CoNi₂Cu₂ (space group #164) was studied in r2SCAN meta-GGA, where its magnetic moment equals 0.63 μB per atom. Ti2NbMoSe8 (space group Cm) was studied in r2SCAN+rVV10, where its magnetic moment equals 0.09 μB per atom. Pt₂FeNi₂Si₂ (space group #12) (moments aligned ↑↑↓) was studied in LDA (VWN), where its magnetic moment equals 0.09 μB per atom. Within DFT (PBEsol), MgIrF₆ (space group #148) is found to have a magnetic moment of 0.12 μB per atom.